{"formula": "ferroelectric o-phase (Pca21) ZrO2 (111) layer between two grounded Re (0001) contacts", "case": "6 cation planes thick, hcp Re strained to fit the film, abrupt single-domain model, polarization counted from cubic fluorite, at the interface that the polarization points away from", "xc": "r²SCAN+rVV10", "remark": "not checked against measurements", "distance from the film's outermost cations to the electrode's first plane [Å]": 2.93, "buckling of the electrode's first plane [Å]": 0.20, "Bader charge of the nearer half of the electrode [e/nm²]": 1.53, "mean Bader charge of the film's outermost O [e]": -1.27, "greatest height of the film's O beyond its outermost cations [Å]": 0.94}
{"formula": "ferroelectric orthorhombic (Pca2_1) Hf0.5Zr0.5O2(111) sandwiched between short-circuited Pt(111) electrodes", "case": "6 cation planes thick, ordered alloy, fcc Pt strained to fit the film, abrupt single-domain model, polarization counted from cubic fluorite, with 1/2 O removed for each outermost cation at its top interface, polarized toward the top interface, at the interface that the polarization points away from", "xc": "r²SCAN+rVV10", "remark": "not checked against measurements; an electrode reconstructed", "distance from the film's outermost cations to the electrode's first plane [Å]": 3.02, "buckling of the electrode's first plane [Å]": 0.14, "Bader charge of the nearer half of the electrode [e/nm²]": 0.37, "mean Bader charge of the film's outermost O [e]": -1.21, "greatest height of the film's O beyond its outermost cations [Å]": 1.08}
{"formula": "ferroelectric o-phase (Pca21) Hf0.5Zr0.5O2 (111) layer between two grounded Ru (0001) contacts", "case": "6 cation planes thick, ordered alloy, hcp Ru strained to fit the film, abrupt single-domain model, polarization counted from cubic fluorite, with Pt in place of the metal of the electrode's first plane at its top interface, polarized away from the top interface, at the interface that the polarization points away from", "xc": "r²SCAN+rVV10", "remark": "not checked against measurements", "distance from the film's outermost cations to the electrode's first plane [Å]": 3.10, "buckling of the electrode's first plane [Å]": 0.10, "Bader charge of the nearer half of the electrode [e/nm²]": 0.58, "mean Bader charge of the film's outermost O [e]": -1.23, "greatest height of the film's O beyond its outermost cations [Å]": 1.11}
{"formula": "m-phase (P21/c) HfO2(001) capacitor with Ru(0001) top and bottom electrodes shorted together", "case": "8 cation planes thick, clamped to the polar phase's lattice, twofold axis a along the polar phase's long axis, hcp Ru strained to fit the film, abrupt single-domain model, at the narrower of its two interfaces", "xc": "r²SCAN+rVV10", "remark": "not checked against measurements; the electrode is strained by up to 6.4%", "distance from the film's outermost cations to the electrode's first plane [Å]": 2.80, "buckling of the electrode's first plane [Å]": 0.25, "Bader charge of the nearer half of the electrode [e/nm²]": 0.50, "mean Bader charge of the film's outermost O [e]": -1.23, "greatest height of the film's O beyond its outermost cations [Å]": 1.06}